Calculations on the gas-phase ligand exchange Ti(CH3)Cl3 + SiCl4 → TiCl4 + SiCl3CH3 with transition-state theory with Eckart tunneling on ωB97M-V//ωB97X-D3(BJ) (remark: not checked against measurements) yield a common logarithm of the limiting high-pressure reaction probability per collision at 100 °C of -28.1, a common logarithm of the limiting high-pressure reaction probability per collision at 200 °C of -23.6, a common logarithm of the limiting high-pressure reaction probability per collision at 300 °C of -20.6 and a common logarithm of the limiting high-pressure reaction probability per collision at 400 °C of -18.5.
Calculations on the gas-phase ligand-exchange reaction WO2(CH3)Cl + Al(CH3)3 → WO2(CH3)2 + Al(CH3)2Cl with transition-state theory with Eckart tunneling on ωB97M-V//ωB97X-D3(BJ) (remark: not checked against measurements; overstated, as the saddle lies below the reactants; the pair may be trapped as a complex) yield a common logarithm of the limiting high-pressure reaction probability per collision at 100 °C of -0.1, a common logarithm of the limiting high-pressure reaction probability per collision at 200 °C of -0.9, a common logarithm of the limiting high-pressure reaction probability per collision at 300 °C of -1.8 and a common logarithm of the limiting high-pressure reaction probability per collision at 400 °C of -2.5.
With transition-state theory with Eckart tunneling on ωB97M-V//ωB97X-D3(BJ), we obtain for the gas-phase oxidative addition Mo(C6H6)(CO)2 + H2O → MoH(C6H6)(OH)(CO)2 (remark: this method missed its lab check on rates; may be far slower at low pressure) a common logarithm of the limiting high-pressure reaction probability per collision at 100 °C of -9.9, a common logarithm of the limiting high-pressure reaction probability per collision at 200 °C of -8.7, a common logarithm of the limiting high-pressure reaction probability per collision at 300 °C of -7.9 and a common logarithm of the limiting high-pressure reaction probability per collision at 400 °C of -7.3.
With transition-state theory with Eckart tunneling on ωB97M-V//ωB97X-D3(BJ) (ωB97X-V for some structures), we obtain for the gas-phase protolysis Ru(acac)2(CO)2 + HI → Ru(acac)I(CO)2 + Hacac (Hacac: acetylacetone (enol), acac: acetylacetonate) (remark: this method missed its lab check on rates) a common logarithm of the limiting high-pressure reaction probability per collision at 100 °C of -11.4, a common logarithm of the limiting high-pressure reaction probability per collision at 200 °C of -9.8, a common logarithm of the limiting high-pressure reaction probability per collision at 300 °C of -8.8 and a common logarithm of the limiting high-pressure reaction probability per collision at 400 °C of -8.1.